Computed values

When Pca2₁ Hf0.5Zr0.5O2 with 12.5% Cr on cation sites, compensated by vacancies on 3.12% of O sites (stress-free, one quasi-random Hf14Zr14Cr4O62 cell, uniform polarization reversal with the polar and spacer layers swapping roles) is calculated with r²SCAN+rVV10, the volume per cation site (at the transition state) is 33.06 Å³ and the calculated band gap (at the transition state) is 2.0 eV.